Calculated properties

Q: What does r2SCAN+rVV10 give for W4 cluster adsorbed on the clean (001) surface of monoclinic WO3 (lowest form found, unreacted with the surface) (remark: this method missed its lab check; may include a change of the surface itself; an atom lies within the surface; includes a change of depth between the clusters; rests on an intact structure that is metastable against reacting with the surface)?
A: The energy cost of dividing into two surface-bound clusters with 2 and 2 atoms is 0.54 eV.